SnAg6F12 (space group R-3)
functional: r²SCAN
magnetization: 0.081 T
Fermi-level spin polarization: -100 %

CsLiSO3·2H2O (space group Cm)
functional: r²SCAN
electron DOS effective mass: 2.2 m_e
N_C (300 K): 8.3e+19 cm^-3
CB1–CB2 separation: 0.69 eV
effective hole mass: 4.9 m_e
hole DOS effective mass: 7.1 m_e
N_V (300 K): 4.8e+20 cm^-3

MnCuSe2 (space group P1)
functional: r²SCAN
magnetization: 0.58 T
Fermi-level spin polarization: 92 %

Zn4AgPt3Ca2 (space group P-4m2)
functional: r²SCAN
Drude plasma frequency: 4.61 eV
root-mean-square Fermi velocity: 6.66 ×10⁵ m/s
product of electrical resistivity ρ and carrier mean free path λ: 16.3 ×10⁻¹⁶ Ω m²
lowest free-carrier plasma energy: 4.56 eV
maximum Drude plasma frequency: 4.71 eV
ρ_0λ along the best axis: 16.2 ×10⁻¹⁶ Ω m²

HgMg3Po4 (space group P-43m)
functional: r2SCAN+rVV10
electron effective mass m*: 0.07 m_e

CuPd6Sb (space group P4/mmm)
functional: r²SCAN
DOS(E_F): 0.66 per eV per atom

LiSrGe2 (space group Pnma)
functional: r²SCAN
N_4d(E_F) of Sr in states/(eV·Sr atom): 0.28
N_4s(E_F) of Ge in states/(eV·Ge atom): 0.008
N_4p(E_F) of Ge in states/(eV·Ge atom): 0.33

Rb2HfBr2F4 (space group I4/mmm)
functional: r2SCAN+rVV10
F-site V_zz: -2.08 ×10²¹ V/m²
η_Q(F): 0.88

Sn3GaAu (space group C2/c)
functional: r²SCAN
Bader partial charge averaged over Au sites: -0.94 e
Bader partial charge averaged over Ga sites: 0.04 e
Bader partial charge averaged over Sn sites: 0.30 e

Ca8Pd5Au (space group I-4)
functional: r²SCAN
mean atomic volume: 25.0 Å^3/atom

VBaCsF6 (space group Imma)
functional: HSE
calculated minimum direct energy gap: 3.83 eV

AlBi3Ag3S8 (space group R-3m)
functional: r²SCAN
mean atomic volume: 22.3 Å^3/atom

C4H14N2O6P2Zn2 (space group P21/c)
functional: r2SCAN+rVV10
electron DOS effective mass: 2.1 m_e
N_C (300 K): 7.7e+19 cm^-3
CB1–CB2 separation: 0.77 eV
effective hole mass: 9.4 m_e
hole DOS effective mass: 9.1 m_e
N_V (300 K): 6.9e+20 cm^-3

TaW2 (space group I4/mmm)
functional: r²SCAN
Ta-site V_zz: 1.79 ×10²¹ V/m²
η_Q(Ta): 0.00
abs(C_Q) for Ta: 137 MHz
Ta NQR frequency ν_NQR (highest line): 29.3 MHz
W-site V_zz: -0.19 ×10²¹ V/m²
η_Q(W): 0.00

SnIn3Cu (space group C2/m)
functional: r²SCAN
Sn 5s orbital occupancy per atom: 1.6
band center ε_5s − E_F of occupied Sn states: -6.79 eV
Sn 5p orbital occupancy per atom: 2.6
band center ε_5p − E_F of occupied Sn states: -3.23 eV

PbRa3Se4 (space group Cmmm)
functional: r2SCAN+rVV10
mean atomic volume: 36.7 Å^3/atom

Rb4PaO5 (space group I4)
functional: r²SCAN
Curie temp.: 26 K
molecular-field ordering temperature: 168 K
paramagnetic Curie–Weiss temperature: 167 K
energy span of the magnon dispersion: 682 meV

BaVF6 (space group C2/m)
functional: r2SCAN+U
electron mass parallel to the b-axis: 8.6 m_e
effective electron mass at 14° to the a* axis: 9.3 m_e
effective mass m_n* for electrons 14° away from the c axis: 17 m_e

silicon dichloride (space group Pnma)
functional: r2SCAN+rVV10
d_NN(Si–Cl): 2.05 angstrom

PtNiY (space group P-62m)
functional: r²SCAN
width of the hyperbolic frequency range: 0.00 eV
average interband ε₂ between 800 and 2500 nm: 43

Co2CaBa3O8 (space group P-3m1)
functional: r2SCAN+U
d_NN(Co–O): 1.74 angstrom
d_NN(Ca–O): 2.27 angstrom
d_NN(Ba–O): 2.46 angstrom

MnHgKBr6 (space group P-31c)
functional: r2SCAN+U+rVV10
ΔE_f: -0.96 eV atom⁻¹

Cr2Ca3O7 (space group Cmc21)
functional: r2SCAN+U
dE_g/dP: -4.5 meV/GPa
calculated dE_g/d ln V: 0.74 eV
calculated V(∂E_g^dir/∂V): 0.69 eV
d(log moment)/d(log volume): 0.47
modulus of hydrostatic compression: 165 GPa

Au3Pd2Mg2 (space group C2/m)
functional: r²SCAN
DOS(E_F): 0.30 per eV per atom

Bi2Au3K3 (space group R-3m)
functional: r2SCAN+rVV10
ΔE_f: -0.41 eV atom⁻¹

Ir4InSb12 (space group Im-3)
functional: r²SCAN
mean atomic volume: 24.3 Å^3/atom

Ca3Ni2O6 (space group I4/mmm)
functional: r2SCAN+U
N_3d(E_F) of Ca in states/(eV·Ca atom): 0.015
N_3d(E_F) of Ni in states/(eV·Ni atom): 0.26
N_2p(E_F) of O in states/(eV·O atom): 0.23

NbGaSr4O8 (space group P21/c)
functional: r²SCAN
energy offset between the first and second valence bands: 0.00 eV

ThNa3Br7 (space group Cm)
functional: r2SCAN+rVV10
electron DOS effective mass: 22 m_e
N_C (300 K): 2.5e+21 cm^-3
CB1–CB2 separation: 0.05 eV
effective hole mass: 2.3 m_e
hole DOS effective mass: 3.6 m_e
N_V (300 K): 1.7e+20 cm^-3

TbMnInBr6 (space group P-31c)
functional: r2SCAN+U+rVV10
abs(C_Q) for In: 8.98 MHz
In NQR frequency ν_NQR (highest line): 1.50 MHz
Br-site V_zz: -11.5 ×10²¹ V/m²
η_Q(Br): 0.40
abs(C_Q) for Br: 85.7 MHz
Br NQR frequency ν_NQR (highest line): 44.0 MHz

Sn2Au6Ba (space group P4/mmm)
functional: r²SCAN
N_5d(E_F) of Ba in states/(eV·Ba atom): 0.31
N_5d(E_F) of Au in states/(eV·Au atom): 0.071
N_5s(E_F) of Sn in states/(eV·Sn atom): 0.074
N_5p(E_F) of Sn in states/(eV·Sn atom): 0.33

CaSr2F6 (space group Immm)
functional: r²SCAN
energy offset between the first and second valence bands: 0.00 eV